First-principles data

wurtzite Ga0.75Sc0.25N with Gd on 16.7% of the cation sites, stress-free, one quasi-random Ga28Sc12Gd8N48 cell, single domain; DFT (r2SCAN) (remark: the same calculation in r2SCAN+rVV10 missed its lab check); piezoelectric tensor component d33 19.3 pm/V; piezoelectric tensor component d31 -7.6 pm/V; piezoelectric tensor component d15 -3.9 pm/V; d33,f (clamped film, along c) 10.21 pm/V